Calculated properties

Crystal; Method; Electron barrier from the first layer into the second [eV]; Hole barrier from the first layer into the second [eV]; Calculated first layer's gap [eV]; Calculated second layer's gap [eV]
Si0.8125Ge0.1875/Si on Si0.8125Ge0.1875(001); HSE06 with spin–orbit coupling; -0.146; 0.107; 1.04; 1.00